PET-OMat-S (machine-learned potential) gives YInSc2N4 in Cmmm a formation enthalpy of -1.31 eV atom⁻¹.

PET-OMAD-S (machine-learned potential) predicts that BeZnS2 in P-4m2 has a formation enthalpy of -0.95 eV atom⁻¹.